Computed values

crystal & space group & case & method & remark & result \\
\hline
trigonal CoCuSn2 & No. 164 & (10-10) face, 10.3 Å thick layer & LDA & - & DOS near EF (about ±0.2 eV) 0.772 states/eV per atom \\
tetragonal Sc4SrZn5 & No. 123 & (101) face, 10.0 Å thick layer & PBEsol & - & DOS near EF (about ±0.2 eV) 1.098 states/eV per atom \\
orthorhombic CrRu3 & No. 44 & (100) face, 8.0 Å thick layer & PBEsol & - & DOS near EF (about ±0.2 eV) 1.222 states/eV per atom \\
hexagonal Al6IrSi2 & No. 189 & (10-10) face, 5.8 Å thick layer & r2SCAN & - & DOS near EF (about ±0.2 eV) 0.276 states/eV per atom \\
orthorhombic ScTi3 & No. 63 & - & PBEsol & - & DOS near EF (about ±0.2 eV) 0.873 states/eV per atom \\
Nb4CrN5 & I4/m & (001) surface, 4.3 Å film & r2SCAN+rVV10 & - & DOS near EF (about ±0.2 eV) 0.383 states/eV per atom; spin polarization ratio near the Fermi energy -10.47 %; highest spin magnetic moment among all atomic sites 3.070 Bohr magnetons \\
Ag4CuZn5 & P4/mmm & - & r2SCAN & - & DOS near EF (about ±0.2 eV) 0.245 states/eV per atom \\
AuIrTi & - & film with its surfaces parallel to the (100) planes, with a thickness of about 13 Å, orientation given in the ordered crystal's own axes & HSE06 & - & DOS near EF (about ±0.2 eV) 0.519 states/eV per atom \\
rhombohedral S3Sr4 & No. 166 & (10-11) face, 3.6 Å thick layer & HSE06 & - & DOS near EF (about ±0.2 eV) 0.342 states/eV per atom \\
TiPdAu2 & Pmmn & (100) surface, 9.4 Å film & PBEsol & - & DOS near EF (about ±0.2 eV) 0.745 states/eV per atom \\
tetragonal AlZn3 & No. 123 & - & r2SCAN+D3(BJ) & - & DOS near EF (about ±0.2 eV) 0.288 states/eV per atom \\
Nb3CN2 & Immm & (001) surface, 14.1 Å film & PBEsol & - & DOS near EF (about ±0.2 eV) 0.492 states/eV per atom \\
tetragonal Ta5W & No. 123 & (110) face, 9.2 Å thick layer & LDA & doubtful & DOS near EF (about ±0.2 eV) 1.028 states/eV per atom \\
tetragonal GaNbZr & No. 139 & (100) face, 9.6 Å thick layer & r2SCAN & - & DOS near EF (about ±0.2 eV) 0.985 states/eV per atom \\
orthorhombic Sc2Si3 & No. 43 & (100) face, 4.5 Å thick layer & PBEsol & - & DOS near EF (about ±0.2 eV) 0.710 states/eV per atom \\
monoclinic NOSc2 & No. 15 & (001) face, 8.9 Å thick layer & HISS & - & DOS near EF (about ±0.2 eV) 0.286 states/eV per atom \\
AlB2-type B2Ta & No. 191 & (10-11) face, 12.4 Å thick layer & r2SCAN & - & DOS near EF (about ±0.2 eV) 0.216 states/eV per atom \\
Pd2Zn5 & - & film with its surfaces parallel to the (100) planes, ~13 Å thick, outermost Zn replaced by Hg & HSE06 & - & DOS near EF (about ±0.2 eV) 0.272 states/eV per atom \\
tetragonal SbSiTi & No. 129 & - & PBEsol & - & DOS near EF (about ±0.2 eV) 0.448 states/eV per atom; GH 99.23 GPa; VRH-averaged elastic modulus E 233.8 GPa; elastic tensor component C11 224.2 GPa; elastic tensor component C12 81.16 GPa; elastic tensor component C13 62.27 GPa \\
Mg4Au3Cu & R-3m & - & PBEsol & - & DOS near EF (about ±0.2 eV) 0.284 states/eV per atom; GH 31.73 GPa; VRH-averaged elastic modulus E 85.02 GPa; elastic tensor component C11 153.8 GPa; elastic tensor component C12 63.63 GPa; elastic tensor component C13 48.91 GPa \\
Ca6Pt5Ag & - & (010) film, about 7 Å thick ({110} on the underlying cubic axes), with Sr for the outermost Ca & PBEsol & doubtful & DOS near EF (about ±0.2 eV) 0.230 states/eV per atom \\
monoclinic AlAu3Pd & No. 12 & - & r2SCAN & - & DOS near EF (about ±0.2 eV) 0.272 states/eV per atom \\
tetragonal Mo2Ni & No. 140 & (101) face, 9.2 Å thick layer & LDA & - & DOS near EF (about ±0.2 eV) 1.238 states/eV per atom \\
CaHfIr & P4/nmm & (100) surface, 11.2 Å film & r2SCAN+SOC & - & DOS near EF (about ±0.2 eV) 0.902 states/eV per atom \\